Within ωB97M-V/SMD//B3LYP-D4, the intermediate in the aqueous oxidation of the Si-C bond of Si(OSiH3)(OH)2-CH3 (a cluster model of a low-k organosilicate) by H2O2 with F⁻ (3 further explicit waters, etchant at 1 mol/L, its parts already together, multistep oxidation; at this point: adduct) is found to have a Wiberg bond order between the central Si and the leaving C of 0.76, a partial charge on the central Si from IAO population analysis of 1.76 e and a net atomic charge of the leaving C from IAO population analysis of -0.91 e.

Within optB88-vdW//rev-vdW-DF2, I-precovered (5.9 atoms/nm²), Si-terminated C54-TiSi$_2$(111) with adsorbed TiF$_4$ (slab cell with a surface area of 1.36 nm²) (remark: the same calculation in rev-vdW-DF2 missed its lab check on clean surfaces; the layer has a lower arrangement that the search missed) is found to have a ΔE$_{ads}$ (negative for stable adsorption) of -0.41 eV and a change in adsorbate binding energy from the clean surface (positive = weakened, negative = strengthened) of -0.10 eV.

Within r2SCAN+rVV10//rev-vdW-DF2, the reaction Ru(cyclo[CH2CHCHCHCHCH])* → Ru* + cyclo[CH2CHCHCHCHCH]* on Ru(0001) precovered with 3.9 CO per nm² (1.02 nm² cell) (remark: the same calculation in rev-vdW-DF2 missed its lab check on clean surfaces' barriers; the clean surface's value is doubtful; DFT didn't follow the whole path; it binds differently on the clean surface) is found to have a transition-state energy relative to that on the clean surface, both referenced to the gas phase of 0.17 eV.

Within r2SCAN + T-matrix and Boltzmann transport, Ir on Ge's site in zinc-blende GeSi in F-43m (ordered model, neutral, 1 unpaired electron, 1e20 defects/cm³) (remark: this method missed its lab check; leaves out scattering by the defect's spin or reorientation; the real, disordered material conducts heat much less well) is found to have a relative lowering of the 300 K lattice thermal conductivity of 76 % and an increase in inverse thermal conductivity at room temperature of 24 m K/kW.

Within HSE06 ΔSCF on r2SCAN+rVV10 geometries, a C atom (bonded to 3 H and C; one of 3 alike) of intact adsorbed GaEt3 on a-Al$_2$O$_3$ (7.2 F/nm²) (coverage = 0.90/nm2) (remark: its lab check passed, but had no case like this; one small patch, and a learned potential made the glass; the surface is metastable, as it has a lower form; a bond of the surface opens) is found to have a binding energy E$_b$ of the carbon 1s level with respect to the vacuum level of the surface without adsorbates (calibrated to one measured line) of 290.80 eV.

Within harmonic transition-state theory on RPBE//rev-vdW-DF2, the cleavage of AlH(CH$_3$)$_2$* into Al(CH$_3$)$_2$* and H* on the (110) face of Al/Ni-terminated NiAl predosed with 2.4 acac per square nanometre (1.64 nm² cell, acac: acetylacetonate) (remark: an adsorbed state may be short-lived) is found to have a log₁₀ of the forward rate constant k$_f$ (s⁻¹) at 200 °C of 13.0, a log₁₀ of the forward rate constant k$_f$ (s⁻¹) at 300 °C of 13.1 and a log₁₀ of the forward rate constant k$_f$ (s⁻¹) at 400 °C of 13.1.

A V$_\text{O}$-Ca$_\text{Ga}$ pair in β-gallium oxide (3 Ga around the O site (mean 1.91 Å) and 6 O around the Ga site (mean 2.00 Å), M = 1 μ_B for charge 0, 0 μ_B for charge -1, charge -1 in its metastable form) was studied in r2SCAN (remark: one charge is never the lowest (negative U); such values missed their lab check), where its lattice relaxation energy in charge state 0, starting from the relaxed structure of charge state -1 equals 1.31 eV, its Huang–Rhys factor on the q = 0 potential energy surface, starting from the q = -1 structure equals 51, its ħΩ (charge 0, 0/-1 configuration coordinate) equals 22 meV, its lattice relaxation energy in charge state -1, starting from the relaxed structure of charge state 0 equals 1.06 eV, its Huang–Rhys factor on the q = -1 potential energy surface, starting from the q = 0 structure equals 40 and its ħΩ (charge -1, 0/-1 configuration coordinate) equals 21 meV.

The band of the rock of CH3 bonded to Si (the highest in wavenumber of 3 such; 3 modes per cell) at the reacting site after the step SiMe3(NMe2) → SiMe3* + NMe2* on bare InAs(110) (1.6 nm² cell) was studied in r2SCAN+rVV10 (remark: the product may have lower forms), where its intensity-weighted band center in the harmonic approximation equals 848 cm-1 and its harmonic wavenumber after deuteration (H → D) equals 702 cm-1.

An In atom (bonded to 5 O at 2.08 to 2.19 Å) (the higher in coupling of 2 such) in amorphous In-Ga-Zn oxide (In:Ga:Zn = 5:1:6) (defect-free, quenched sample 6) was studied in r2SCAN with semicore states (remark: such values missed their lab check, which had only other elements; a learned potential made the glass), where its ¹¹⁵In NQCC (C_Q) equals 191 MHz.

the first intermediate (INT1) in the aqueous reaction of HF with Si(NH$_2$)$_2$(OH)-NHSiH$_3$ (silicon nitride cluster model, Si-N scission) (6 further explicit waters, etchant at 1 mol/L, associative path; at this point: adduct) was studied in ωB97M-V/SMD//B3LYP-D4, where its Wiberg bond order between the central Si and the leaving N equals 0.76, its partial charge on the central Si from IAO population analysis equals 1.76 e and its net atomic charge of the leaving N from IAO population analysis equals -1.19 e.

Within r2SCAN+rVV10//rev-vdW-DF2, HCOOH adsorbed on the Rh(111) surface with 1.9 preadsorbed acetylacetonate ligands per nm² (1.57 nm² cell, acac: acetylacetonate) (remark: the same calculation in rev-vdW-DF2 missed its lab check on clean surfaces; the slab's lower magnetic state isn't used) is found to have a ΔE$_{ads}$ (negative for stable adsorption) of -1.01 eV.

Within r2SCAN, the recoil ejection of H from the surface of H-passivated Si(111) (initially one H per top-layer Si) with HF added at a coverage of 5.2 nm⁻² (H knocked outward at 0° to the surface normal, starting 1.44 Å below the highest atom, 1 H-Si bond to the substrate, 1.15 nm² supercell at 0 K) (remark: this method missed its lab check on differences between elements' cohesive energies) is found to have an unrelaxed removal energy of neutral H (all atoms fixed) of 3.71 eV.

An O atom (bonded to 3 Ga; 2.68 Å from the defect) (the higher in coupling of 2 such) at an O vacancy holding two H (charge 0; as two H on metals; the missing O was bonded to 3 Ga; nearest metals Ga at 1.9 Å, Ga at 2.0 Å, Ga at 2.1 Å, Ga at 3.7 Å and Ga at 3.9 Å) in amorphous In-Ga-O with In:Ga = 1:5 was studied in HSE06 on r2SCAN geometries (remark: such values missed their lab check; a learned potential made the glass), where its C_Q (e²qQ/h) of ¹⁷O equals 5.42 MHz.

Within LAK ΔSCF on r2SCAN geometries, an N atom (bonded to 5 Ti at 1.96 to 2.11 Å; 2.2 Å from the defect's centre; 1.1 Å into the electrode from the electrode's outer plane that the polarization points towards) at a Ti vacancy (2.3 Å into the electrode from the electrode's outer plane that the polarization points towards) in a stack of orthorhombic Hf0.5Zr0.5O2 between TiN(111) electrodes with 5.6 more O per nm² (remark: atoms' shifts narrowly missed their lab check; one small model of the interface; the oxide has a head-to-head domain wall) is found to have a Fermi-level-referenced N 1s binding energy (calibrated with one measured line) of 397.01 eV and a N 1s core-level shift (CLS) referenced to the mean binding energy within the electrode in the absence of the defect of 0.11 eV.

An O atom (bonded to 3 In and 1 Zn; 3.75 Å from the defect) at interstitial H (charge -1; as a hydroxyl; nearest metals Zn at 2.5 Å, In at 2.6 Å, In at 2.6 Å, Zn at 2.7 Å and In at 2.9 Å) in amorphous In-Zn oxide (In:Zn = 2:1) was studied in r2SCAN (remark: not checked against measurements; a learned potential made the glass; it may ionize in a larger cell; metals trap two of the electrons, and in HSE06 such forms are almost never as stable as charge +1; includes a lasting rearrangement of the glass; without the cell's charged background, about 0.2 eV higher per unit of positive charge; with the core hole its sign may differ), where its initial-state O 1s core-level binding energy shift relative to the O average in the defect-free film equals 0.57 eV and its defect-induced initial-state shift in the O 1s binding energy of the same atom equals 0.20 eV.

Al on La's site next to F on O's site in hexagonal La2O3 in P-3m1 (charge 0, spin 1/2, on the O site with 6 La at a mean 2.73 Å, about C1 symmetry, nucleus: La with 7 O at 2.33 to 2.74 Å, 6.68 Å from the atom with the most spin) was studied in PBEsol on HSE06 geometries (remark: the cell is far too small for this state; the isotropic part lacks core polarization), where its A$_{iso}$(¹³⁹La) equals 21.7 MHz and its ¹³⁹La dipolar hyperfine term A$_{dip}$ (A∥ = A$_{iso}$ + 2A_dip) equals -0.35 MHz.

Within DD-r2SCAN, the point defect Rh$_\text{Ga}$ in zinc-blende gallium arsenide in F$\bar{4}$3m (μ$_{tot}$(q = +2) = 0 μB, μ$_{tot}$(q = +1) = 1 μB) (remark: from an extrapolated curve; such barriers missed their lab check, and real ones can be far lower) is found to have a classical e⁻ capture barrier (CCD curve crossing, q$_{initial}$ = +2) of 2.17 eV.

A Fe$_\text{Ga}$-Ca$_\text{Ga}$ pair in wurtzite gallium nitride in P6$_3$mc (charge 0, spin 2, about Cs symmetry, nucleus: Ga with 4 N at 1.93 to 1.98 Å, 3.13 Å from the atom with the most spin, mean of 2 alike) was studied in r2SCAN on HSE06 geometries, where its nuclear quadrupole coupling constant (NQCC) of gallium-69 equals 13.0 MHz and its net spin within the atom's Voronoi cell equals 0.006 electrons.

Within r2SCAN, Zn_Al near the a-Al$_2$O$_3$/a-InGaZnO$_4$ interface (0.4 Å into the amorphous Al2O3 from interface 2, at a site bonded to 4 O, Fermi level at the VBM of amorphous InGaZnO4, against hcp Zn and fcc Al) (remark: one site in one model; not converged with the cell's size; not checked against measurements) is found to have a ΔE$_f$, charge state 0 of 5.94 eV.

A H$_\text{i}$-Ga$_\text{Mg}$ pair in periclase (magnesium oxide) (charge -1, spin 1/2, about C3v symmetry, nucleus: O with 5 Mg at 1.94 to 2.24 Å and 1 H at 2.08 Å, 2.29 Å from the atom with the most spin, mean of 3 alike) was studied in HSE06 (remark: this charge is never the stable one), where its ¹⁷O isotropic hyperfine coupling constant equals -13.1 MHz, its axial component of the ¹⁷O hyperfine tensor, (A∥ − A$_{iso}$)/2 equals -5.25 MHz, its ¹⁷O C$_Q$ equals 2.07 MHz, its EFG asymmetry (V$_{xx}$ − V$_{yy}$)/V$_{zz}$ equals 0.06, its net spin within the atom's Voronoi cell equals 0.030 electrons and its s-orbital spin population in the atom's PAW sphere equals 0.002 electrons.

the aqueous cleavage of the Si-O bond of Si(CF3)(OH)2-OSiH3 (a cluster model of a low-k film or a silane's monolayer) by water (3 further explicit waters, in pure water, associative path) was studied in ωB97M-V/SMD//B3LYP-D4 (remark: this method missed its lab check; the change with temperature is unreliable), where its Gibbs energy of activation at 80 °C taken as the largest increase from the reactants or any preceding minimum equals 53.1 kJ/mol, its base-10 logarithm of the per-bond Eyring rate (s⁻¹) in neat water at 80 °C equals 5.0, its Gibbs energy of activation at 160 °C taken as the largest increase from the reactants or any preceding minimum equals 69.0 kJ/mol and its base-10 logarithm of the per-bond Eyring rate (s⁻¹) in neat water at 160 °C equals 4.6.

Within HSE06-D3(BJ)//r2SCAN+rVV10, the reaction Hf(dmae)2* + 2 F* → Hf vacancy + HfF2(dmae)2(g) (dmae = 2-dimethylaminoethoxide) at a top Hf atom (originally bonded to 6 F) on HfF$_4$ (100) surface (1.52 nm² slab cell) (remark: not checked against measurements; a state may be metastable) is found to have an E$_{des}$(etch product) of 3.93 eV.

Within RPBE+D4, S at the Mo(110)/bilayer graphene coincidence interface (solute coverage of one atom per 1.12 nm², surface unit cells matched 16:22, relative rotation 6.2°, -0.1% and -2.6% strain on graphene) (remark: not checked against measurements; an idealized interface, with no sites tried inside the graphene; its dispersion energy is unsure; its electronic state is unsure) is found to have a segregation energy at the preferred site with respect to the substitutional position in bulk Mo (negative = exothermic) of -2.33 eV.

the gas-phase ligand exchange Rh(acac)(cod) + SiH$_2$I$_2$ → Rh(cod)I + SiH$_2$IOC(CH$_3$)(CHC(CH$_3$)(O)) (acac: acetylacetonate, cod: 1,5-cyclooctadiene) was studied in PBE0-D3(BJ)//ωB97X-D3(BJ) (remark: not checked against measurements), where its H(TS) − H(separated reactants) at 298 K on the singlet (S = 0) surface equals 38.9 kJ/mol.